Computed values

Formula; System; Theory; Remark; Result
otherwise H-covered Si(001)-2×1 with rebonded SB steps; reaction PH3(g) → PH2* + H* (dissociative adsorption) at two neighbouring rebonded atoms at a step's foot (bare Ge and bare Ge), 4.73 nm² cell; HSE06-D3(BJ)//r2SCAN+rVV10; not checked against measurements; "adsorption energy before reaction, E(adsorbed) − E(separated) -1.10 eV; E_rxn (product vs. separated reactants) -2.11 eV"
underdense amorphous InGaZnO4 of density 4.75 g/cm³; "Ga atom (bonded to 4 O; 3.53 Å from the defect) at an O vacancy holding one H (charge +1; as H on metal; the missing O was bonded to 2 In and 1 Ga; nearest metals Ga at 1.8 Å, In at 2.3 Å, In at 2.7 Å, Zn at 3.2 Å and In at 3.5 Å)"; HSE06 on r2SCAN geometries; "such values missed their lab check; a learned potential made the glass"; ⁷¹Ga QCC (C_Q) 21.8 MHz
interstitial H in amorphous In-Ga-Zn oxide (In:Ga:Zn = 5:1:6); 162-atom sample no. 7; HSE06 (relaxed in HSE06); "a learned potential made the glass; the activation energy is too high, to judge by measurements"; effective long-range hopping barrier with the deepest site as energy zero, charge +1 1.25 eV
a-In–Ga–Zn–O with cation ratio In:Ga:Zn = 3:1:1; Ga atom (bonded to 5 O at 1.84 to 2.20 Å), defect-free, quenched sample 2; r2SCAN with semicore states; "such values missed their lab check; a learned potential made the glass"; ⁷¹Ga QCC (C_Q) 13.6 MHz